BEEF-vdW gives RaPdCl$_{6}$ (radium palladium chloride) (R$\bar{3}$m, no. 166) a bulk modulus of 17 GPa.
r2SCAN gives Ir6CdAl5 (Cmmm) a ΔE$_{f}$ of -0.83 eV atom⁻¹.